Task: estimate the DFT-PBEsol result for WSiC2 [Cm].
Answer: volume 11.5 Å³ per atom